Computed values

AlLiB4C4 (space group P63mc, hexagonal)
functional: HSE06 hybrid DFT
computed direct gap E_g^dir: 1.92 eV

NbPdZn2 (space group P4/mmm)
functional: r2SCAN meta-GGA
computed energy band gap: 0.0 eV